Computed values

With DFT-r2SCAN, we obtain for BaRh2O4 [Pmmn, no. 59] an enthalpy of formation of -1.57 eV atom⁻¹.
With DFT-r2SCAN, we obtain for Sc4AuZn3 [P4/mmm] an enthalpy of formation of -0.53 eV atom⁻¹.
With r2SCAN+U, we obtain for Cu2NiTi3(PO4)6 [P1, no. 1] an enthalpy of formation of -2.44 eV atom⁻¹.
With DFT-r2SCAN, we obtain for Hf9TiIn2 [P4/mmm, no. 123] an enthalpy of formation of -0.10 eV atom⁻¹.
With r2SCAN+rVV10, we obtain for Rb3Y2HfS6 [C2/m, no. 12] an enthalpy of formation of -1.99 eV atom⁻¹.
Calculations on TlPb2BrCl4 [C2/m, no. 12] with r2SCAN+rVV10 yield an enthalpy of formation of -1.30 eV atom⁻¹.
With DFT-r2SCAN, we obtain for BaNiAuGa2 [P4/nmm, no. 129] an enthalpy of formation of -0.48 eV atom⁻¹.
With r2SCAN+U, we obtain for Ba4CaCu2V4F28 [C2, no. 5] an enthalpy of formation of -3.38 eV atom⁻¹.
With r2SCAN+rVV10, we obtain for Cs2Na3TlI6 [C2/m, no. 12] an enthalpy of formation of -1.41 eV atom⁻¹.
Calculations on Ti4InC2Te [P-6m2, no. 187] with DFT-r2SCAN yield an enthalpy of formation of -0.78 eV atom⁻¹.
Calculations on Cs2CaPuI6 [Fm-3m, no. 225] with r2SCAN+U yield an enthalpy of formation of -1.71 eV atom⁻¹.
With r2SCAN+rVV10, we obtain for BaYbCdSb2 [Cmc21, no. 36] an enthalpy of formation of -1.05 eV atom⁻¹.
Calculations on NaAc4Co3O12 [Im-3, no. 204] with r2SCAN+U yield an enthalpy of formation of -2.51 eV atom⁻¹.
Calculations on KCuRhF6 [Imma, no. 74] with r2SCAN+U yield an enthalpy of formation of -2.14 eV atom⁻¹.
With DFT-r2SCAN, we obtain for Ba3MgAu3 [C2/m, no. 12] an enthalpy of formation of -0.68 eV atom⁻¹.
Calculations on La2YAlC [P4/mmm, no. 123] with DFT-r2SCAN yield an enthalpy of formation of -0.33 eV atom⁻¹.
Calculations on CaMgZn [P-62m, no. 189] with DFT-r2SCAN yield an enthalpy of formation of -0.21 eV atom⁻¹.
With r2SCAN+rVV10, we obtain for ZnMn2O8 [P-3, no. 147] an enthalpy of formation of -1.24 eV atom⁻¹.
Calculations on YScAl2 [P4/mmm, no. 123] with DFT-r2SCAN yield an enthalpy of formation of -0.41 eV atom⁻¹.
With DFT-r2SCAN, we obtain for FeBeSi [Fdd2, no. 43] an enthalpy of formation of -0.27 eV atom⁻¹.
Calculations on NaLi2US4 [I-4m2, no. 119] with DFT-r2SCAN yield an enthalpy of formation of -1.55 eV atom⁻¹.
Calculations on Y4PdGa3 [Pmm2, no. 25] with DFT-r2SCAN yield an enthalpy of formation of -0.76 eV atom⁻¹.
Calculations on CaAl2Si2 [P-3m1, no. 164] with DFT-r2SCAN yield an enthalpy of formation of -0.36 eV atom⁻¹.
Calculations on Zn2MnI6 [C2/m, no. 12] with r2SCAN+U+rVV10 yield an enthalpy of formation of -0.69 eV atom⁻¹.